DFT results

Within PBEsol+DMFT, a neutral S vacancy (site 6 of 8) in VMo2TaS8 in P3m1 (36-atom cell) is found to have a maximum dynamically screened moment of a d shell in the paramagnetic state of 0.525 μ_B and a maximum instantaneous local moment of a d shell of 1.824 μ_B.
Within r2SCAN meta-GGA, Au₃Sb₂ (010) in Pbam (thickness t = 16.8 Å) (remark: doubtful) is found to have a DOS within ~0.2 eV of E_F of 0.383 states/eV per atom.
ordered Mg₀.₅Cd₀.₅S₀.₅Se₀.₅ (100) in Pmn2₁ (thickness t = 6.2 Å) was studied in BLYP, where its E_vac − E_CBM equals 3.48 eV.
RhCo₅Ni₂ in Pmmn was studied in HSE06 hybrid DFT (remark: doubtful: it includes the strain energy of another functional's geometry), where its formation energy equals -0.06 eV atom⁻¹.